First-principles data

gas-phase reaction SiCl3(acac) → SiCl3 + acac, acac: acetylacetonato; ωB97M-V//PBE0-D3(BJ) (remark: not checked against measurements); ΔH$_{diss}$(298 K) of the bond 410.7 kJ mol⁻¹; ΔG$_r$ at 298 K and 1 bar 348 kJ mol⁻¹; ΔG$_r$ at 500 K and 1 bar 303 kJ mol⁻¹; ΔG$_r$ at 700 K and 1 bar 260 kJ mol⁻¹
a single Ru adatom on Ir(111) under 1.5% of biaxial tension; r2SCAN+rVV10 (remark: this method missed its lab check on metal adatoms; the program warned about an electronic state; functionals disagree on its spin); E$_b$ of the adatom relative to the free atom (negative = bound) -5.108 eV
pristine ruthenium (0001) substrate, O atom (in C5H7O2; bonded to C, and to Ru of the surface; O-C 1.25 Å, O-surface Ru 2.13 Å) of the adsorbed product of the step Cu(acac)2 → Cu(acac)* + acac*, adsorbate coverage of 0.99 per nm²; RPBE ΔSCF on r2SCAN+rVV10 geometries (remark: not checked against measurements; the product may have lower forms); ΔE$_B$(O 1s) relative to O bound to 2 H in H$_2$O(g), with the adsorbate-free work function φ added to the Fermi-referenced E$_B$ -3.81 eV
non-crystalline HfO$_2$ layer over a non-crystalline SiO$_2$ underlayer, Si atom (bonded to 4 O at 1.59 to 1.63 Å; 3.3 Å from the defect's centre; 1.4 Å into the amorphous SiO2 from the interface) at Ti on Hf's site (charge -1; spin moment 1 μB; at the interface) in a stack; DFT-HSE06 (remark: one small model of the interface; includes a wider rearrangement of the stack); q_Si (IAO, ground state) 1.77 e